Computed values

When a free-standing (111) film of 5 cation layers cut from polar orthorhombic (Pca21) ZrO2 (polar axis c, with 1 H2O taken up on each face per 46 Å² cell) is calculated with one-shot HSE06 on r²SCAN+rVV10 orbitals and geometries (remark: not checked against measurements; it may have no barrier to the lower form; sensitive to the arrangement of H; only metastable; the k-mesh can miss a band edge), the ionization potential E_vac − E_VBM at the positively polarized surface is 6.44 eV, the IP on the negative side of the polarization is 7.99 eV, the EA of the positively polarized surface is 1.90 eV, the P− surface electron affinity is 3.44 eV and the calculated electronic band gap (counting any surface states) is 4.55 eV.
When a free-standing (011) film of 8 cation layers cut from polar orthorhombic (Pca21) HfO2 (polar axis c, with 1 × (O replaced by N on the positive face and H⁺ added on the negative face) per 37 Å² cell) is calculated with r²SCAN+rVV10 (remark: not checked against measurements; sensitive to the arrangement of H; the k-mesh can miss a band edge), the ionization potential E_vac − E_VBM at the positively polarized surface is 5.90 eV, the IP on the negative side of the polarization is 5.61 eV, the EA of the positively polarized surface is 1.87 eV, the P− surface electron affinity is 1.57 eV and the calculated electronic band gap (counting any surface states) is 4.03 eV.